DFT results

r2SCAN run on RbDyMo₂O₈ (P3̄m1, #164) finished: me* = 1.60 m_0
r2SCAN run on KBiTe₂O₈ (C2/c, #15) finished: me* = 0.88 m_0
r2SCAN run on rhombohedral B₄C (R3̄m, #166) finished: me* = 1.30 m_0
r2SCAN+rVV10 run on KYGeSe₃ (P2₁/m, #11) finished: me* = 0.40 m_0
r2SCAN run on Na₂MgGeCl₆ (R3, #146) finished: me* = 1.10 m_0
r2SCAN+rVV10 run on La₃AgSnSe₇ (P6₃, #173) finished: me* = 0.89 m_0
r2SCAN+U+rVV10 run on RbCo2SnCl8 (R-3) finished: me* = 2.00 m_0
r2SCAN run on Nd₂Pt₂O₇ (Fd3̄m, #227) finished: me* = 1.00 m_0
r2SCAN+rVV10 run on C12H20CoN10O6 (P-1) finished: me* = 17.00 m_0
r2SCAN run on Sc₄OsCl₄ (C2/c, #15) finished: me* = 4.60 m_0
r2SCAN run on MgZnO₂ (R3̄m, #166) finished: me* = 0.31 m_0
r2SCAN+rVV10 run on Cs6ICl5 (C2/m) finished: me* = 0.41 m_0
r2SCAN+rVV10 run on Fr2CrS2 (Ibam) finished: me* = 6.40 m_0
r2SCAN run on LiAgSiF₆ (P3̄1c, #163) finished: me* = 0.66 m_0
r2SCAN+U run on Na₃CeY₂O₆ (C2/m, #12) finished: me* = 1.30 m_0
r2SCAN+rVV10 run on Rb₂NbOCl₅ (I4mm, #107) finished: me* = 1.80 m_0